Simulation summary

An O atom (bonded to 1 Ga and 2 Zn; 3.72 Å from the defect) at an O vacancy holding one H (charge -1; as H on metal; the missing O was bonded to 3 In and 1 Ga; nearest metals Zn at 1.4 Å, In at 1.8 Å, In at 2.3 Å, Ga at 3.0 Å and Ga at 3.5 Å) in InGaZnO₄ (amorphous, low density, 5.53 g/cm³) was studied in HSE06 on r2SCAN geometries (remark: such values missed their lab check; a learned potential made the glass; metals trap two of the electrons, and in HSE06 such forms are almost never as stable as charge +1; includes a lasting rearrangement of the glass), where its NQCC C_Q for ¹⁷O equals 5.48 MHz.